Computed values

Compound  Case  Theory  Remark  Change in apparent activation energy relative to the clean surface, both measured from the gas phase [eV]
reaction Ru(CH2CHCHCH2)(PhEt)* → Ru(CH2CHCHCH2)* + PhEt* on Ru(0001) precovered with 3.8 NH per nm²  1.59 nm² cell, PhEt: ethylbenzene  RPBE//rev-vdW-DF2  the clean surface was searched harder than the layer; the top lies below the separated reactants or products  1.31
HCOOH(ads) → HCOO(ads) + H(ads) on Mo(110) at an O precoverage of 10.7 nm⁻²  slab cell with a surface area of 1.12 nm²  rev-vdW-DF2  this method missed its lab check on clean surfaces' barriers; the layer has a lower arrangement that the search missed; counts from the reactant's rearranged layer; the top may be too high, as its layer is in a higher form than the reactant's  0.96